Computed values

revPBE run on PtNi₃Si₄ in Pm, biaxial ε∥ = -1.5%, (100) plane finished: DOS near EF (about ±0.2 eV) = 0.292 states/eV per atom
PBE run on HfCoSi in F4̄3m finished: DOS near EF (about ±0.2 eV) = 1.376 states/eV per atom, mean magnitude of the group velocity on the Fermi surface = 1.763 10⁵ m/s, spin polarisation in the vicinity of the Fermi level = -28.03 %, largest local magnetic moment (spin contribution) = 0.411 μB
PBE run on MnCoPd₃Cu₃ in Pmm2 (remark: doubtful) finished: DOS near EF (about ±0.2 eV) = 0.910 states/eV per atom
rVV10 run on ordered HgS₀.₅Se₀.₅ in Amm2 finished: DOS near EF (about ±0.2 eV) = 0.396 states/eV per atom, mean magnitude of the group velocity on the Fermi surface = 5.465 10⁵ m/s
r2SCAN+rVV10 run on SbBN2 in P-6m2 finished: DOS near EF (about ±0.2 eV) = 0.510 states/eV per atom, mean magnitude of the group velocity on the Fermi surface = 5.469 10⁵ m/s
r2SCAN run on fcc Ru finished: DOS near EF (about ±0.2 eV) = 1.039 states/eV per atom, mean magnitude of the group velocity on the Fermi surface = 7.090 10⁵ m/s, GH = 193.4 GPa, aggregate Young's modulus Y (VRH) = 485.9 GPa, C11 = 501.4 GPa, C12 = 247.4 GPa [measured: Ru (P63/mmc): shear modulus 172 GPa, Young's modulus 411.88 GPa]
PBEsol run on ordered W₀.₂Mo₀.₈C in Amm2, biaxial ε∥ = +0.8%, (001) plane finished: DOS near EF (about ±0.2 eV) = 0.205 states/eV per atom, strain energy per atom = 3.323 meV/atom, mean biaxial stress (tension positive) = 6.539 GPa
PBE run on AgAuSn₈ in C222, with the lattice vectors of NiAuSn₈ finished: DOS near EF (about ±0.2 eV) = 0.455 states/eV per atom
LDA run on WAg in Pm3̄m finished: DOS near EF (about ±0.2 eV) = 1.208 states/eV per atom, mean magnitude of the group velocity on the Fermi surface = 3.990 10⁵ m/s
PBE run on YScTi₂O₆ in P3̄m1, with the lattice vectors of YScAl₂O₆ finished: DOS near EF (about ±0.2 eV) = 0.451 states/eV per atom, spin polarisation in the vicinity of the Fermi level = 44.49 %, largest local magnetic moment (spin contribution) = 0.231 μB
PBE run on PtGe in R3̄m finished: DOS near EF (about ±0.2 eV) = 0.467 states/eV per atom, mean magnitude of the group velocity on the Fermi surface = 3.012 10⁵ m/s
LAK run on NaLaRu₂O₆ in I4̄2m finished: DOS near EF (about ±0.2 eV) = 0.271 states/eV per atom, spin polarisation in the vicinity of the Fermi level = -97.51 %, largest local magnetic moment (spin contribution) = 1.405 μB
TPSS run on MnSSe in P2/m finished: DOS near EF (about ±0.2 eV) = 0.414 states/eV per atom, spin polarisation in the vicinity of the Fermi level = -21.72 %, largest local magnetic moment (spin contribution) = 2.826 μB
PBEsol run on Cu3Au-type PtNi₃ finished: DOS near EF (about ±0.2 eV) = 1.595 states/eV per atom, spin polarisation in the vicinity of the Fermi level = -63.73 %, largest local magnetic moment (spin contribution) = 0.666 μB
BLYP run on B2 AuCd in Pm-3m finished: DOS near EF (about ±0.2 eV) = 0.260 states/eV per atom, mean magnitude of the group velocity on the Fermi surface = 15.47 10⁵ m/s, GH = 11.31 GPa, aggregate Young's modulus Y (VRH) = 32.63 GPa, C11 = 93.94 GPa, C12 = 93.55 GPa [measured: C11 90.3 GPa (bcc, single crystal, ordered), C12 82.9 GPa (bcc, ordered, single crystal)]
PBE run on B82 Ni₂In (remark: doubtful) finished: DOS near EF (about ±0.2 eV) = 0.671 states/eV per atom
PBE+D3(BJ) run on TaSe₂ in R3̄m finished: DOS near EF (about ±0.2 eV) = 0.522 states/eV per atom, mean magnitude of the group velocity on the Fermi surface = 5.310 10⁵ m/s
rev-vdW-DF2 run on TiSn2S3Se3 in P3m1, -2.4% biaxial strain in the (0001) plane, other dimensions held finished: DOS near EF (about ±0.2 eV) = 0.105 states/eV per atom, strain energy per atom = 13.64 meV/atom, mean biaxial stress (tension positive) = -3.928 GPa
r2SCAN run on AlCu in P4/mmm, +2.25% biaxial strain in the (001) plane, other dimensions held finished: DOS near EF (about ±0.2 eV) = 0.301 states/eV per atom, mean magnitude of the group velocity on the Fermi surface = 9.337 10⁵ m/s, mean biaxial stress (tension positive) = 5.888 GPa
rVV10 run on CuSn₂ZnO₄ in P4mm, under an applied pressure of 4 GPa finished: DOS near EF (about ±0.2 eV) = 0.230 states/eV per atom
PBEsol run on Ag₃Cu₃In₂ in Pmm2, uniaxial [100] strain of -1% finished: DOS near EF (about ±0.2 eV) = 0.299 states/eV per atom, strain energy per atom = 0.364 meV/atom, uniaxial stress (tension positive) = -0.732 GPa
r2SCAN+D3(BJ) run on SrCd in Pm3̄m finished: DOS near EF (about ±0.2 eV) = 0.671 states/eV per atom, mean magnitude of the group velocity on the Fermi surface = 6.392 10⁵ m/s
PBEsol run on YTe in P-6m2 finished: DOS near EF (about ±0.2 eV) = 1.314 states/eV per atom, mean magnitude of the group velocity on the Fermi surface = 2.741 10⁵ m/s
LDA run on hexagonal Pd₂Si, biaxial ε∥ = -3%, (0001) plane finished: DOS near EF (about ±0.2 eV) = 0.222 states/eV per atom, strain energy per atom = 13.44 meV/atom, mean biaxial stress (tension positive) = -5.550 GPa
PBE run on ordered W₀.₂₅Mo₀.₇₅ in P2/m, uniaxial [100] strain of +1.5% finished: DOS near EF (about ±0.2 eV) = 0.577 states/eV per atom, mean magnitude of the group velocity on the Fermi surface = 7.057 10⁵ m/s, strain energy per atom = 2.821 meV/atom, uniaxial stress (tension positive) = 4.015 GPa
LAK run on In₄N₃As in Amm2, biaxial ε∥ = +2%, (010) plane finished: DOS near EF (about ±0.2 eV) = 0.094 states/eV per atom
PBE run on RuCoB in Fmmm, with the lattice vectors of FeCoB finished: DOS near EF (about ±0.2 eV) = 1.052 states/eV per atom, spin polarisation in the vicinity of the Fermi level = -23.06 %, largest local magnetic moment (spin contribution) = 0.979 μB
PBE run on ordered Ta₀.₅Nb₀.₅Se₄ in P422 finished: DOS near EF (about ±0.2 eV) = 0.262 states/eV per atom
PBEsol run on TaNb₂N₃ in Cm, biaxial ε∥ = -0.8%, (001) plane finished: DOS near EF (about ±0.2 eV) = 0.089 states/eV per atom, strain energy per atom = 3.302 meV/atom, mean biaxial stress (tension positive) = -6.023 GPa
PBEsol run on V2SeS in C2/m finished: DOS near EF (about ±0.2 eV) = 0.992 states/eV per atom
rSCAN run on TaN in P6̄2m finished: DOS near EF (about ±0.2 eV) = 0.084 states/eV per atom
r2SCAN run on CsLuCuO₃ in Imm2 finished: DOS near EF (about ±0.2 eV) = 0.205 states/eV per atom